With r2SCAN meta-GGA, we obtain for Ga2BP2As (space group I-4m2) a formation energy of -0.24 eV/atom.